Calculated properties

We ran hybrid DFT (HSE06) on a (100) surface slab of TaWAu (about 8 Å thick, with silver in place of the outermost gold) and found that its computed band gap is 0.0 eV.
When Au₂ZnGa₂ in P6₃/mmc is calculated with optB88-vdW, the electronic density of states near the Fermi level (within about 0.4 eV) is 0.359 states/eV per atom.
We ran DFT (PBEsol) on laurionite-type BaHOCl (010) (7.1 Å thin film) and found that its electron affinity is 1.1 eV.
When a neutral O vacancy (next to 1 Ni and 2 Pt) in a sheet of Pt3NiO8 (36-atom cell) is calculated with DFT (PBEsol), the valence band maximum below the vacuum level is 7.0 eV.
When a neutral missing tellurium atom in Rb₅NaO₂Te in P4/mmm (36 atoms per supercell) is calculated with DFT (PBEsol), the total spin magnetic moment of the cell is 0.000 Bohr magnetons and the largest atomic spin magnetic moment is 0.005 Bohr magnetons.
When Y₂Co₄GaGe₃ in P-4m2 is calculated with hybrid DFT (HSE06), the electronic density of states near the Fermi level (within about 0.4 eV) is 0.487 states/eV per atom.
We ran HISS on La₂YNi (100) in Pnma (10.4 Å thin film) and found that its electron work function is 2.9 eV.
We ran DFT-LDA on Co3Ni5Cu2 in P3m1 and found that its electronic density of states near the Fermi level (within about 0.4 eV) is 1.196 states/eV per atom, its near-EF spin polarization is -59.89 % and its largest atomic spin magnetic moment is 1.608 Bohr magnetons.
We ran DFT-LDA on the (101) surface of PuIn in P4/mmm (10.5 Å film) (remark: doubtful: it includes the strain energy of another functional's geometry) and found that its γ_surf is 1.1 J/m2.
When thallium replacing indium (site 1 of 4) in In₄GaAlSb₆ in C2 (on 1 of 12 sublattice sites) is calculated with DFT (r2SCAN), the mean distance between the dopant and its 6 nearest neighbours is 3.136 Å.
When the (11-20) surface of ScInN2 in P3m1 (3.6 Å film) is calculated with HISS, the computed band gap is 2.9 eV.
When ordered Mg₀.₂₅Cd₀.₅Zn₀.₂₅Se (11-20) in P3m1 (10.5 Å thin film) is calculated with vdW-DF3-opt1 (remark: doubtful: it includes the strain energy of another functional's geometry), the γ_surf is 0.4 J/m2.
We ran hybrid DFT (HSE06) on BaSrCrO₄ (010) in P2₁/m (5.8 Å thin film) and found that its computed band gap is 3.1 eV.
When a neutral missing aluminum atom in Ga₂AlN₂P in P6₃mc (relative to the pure elements, supercell of 36 atoms) is calculated with r²SCAN+D4, the E_form is 5.3 eV.
We ran DFT (r2SCAN) on a neutral missing zirconium atom (11-fold site) in Zr₃Pd₄Sb₄ in P1 (33 atoms per supercell) and found that its electronic density of states near the Fermi level (within about 0.4 eV) is 0.442 states/eV per atom.
We ran r²SCAN+SOC on Mg₄RhPd₂Au in R-3m (remark: doubtful: it includes the strain energy of another functional's geometry) and found that its E_form is -0.6 eV atom⁻¹.